Computed values

formula, space group, case, method, remark, result, lab value
monoclinic ZrTi₄N₅, "C2/m, no. 12", "Pb replacing Ti (PbTi) (site 2 of 2), site fraction 1/12", r²SCAN+rVV10, -, mean density of states in a window of roughly ±0.4 eV centred on E_F 0.383 states/eV per atom, -
CdZnTe₂, -, "(110) slab, around 9 angstroms thick, outermost tellurium swapped out for selenium", PBE+D3(BJ), -, ionization potential (IP) 5.43 eV, -
Sc3InSi4O14, C2, -, DFT (PBE), doubtful: it includes the strain energy of another functional's geometry, "energy of mixing ΔE_mix (reference states: In₂Si₂O₇ and Sc₂Si₂O₇, both in space group C2/m) 2.620 meV atom⁻¹", -
ilmenite-type LiNbO₃, "R3̄, no. 148", -, DFT (PBEsol), -, computed band gap 3.95 eV, LiNbO3 (R3c): band gap 4.0 eV (approximate)